Computed values

At the SCAN level, BaSrRu₂O₆ (Imm2, no. 44) (remark: doubtful: it includes the strain energy of another functional's geometry) shows a formation energy of -2.1 eV/atom.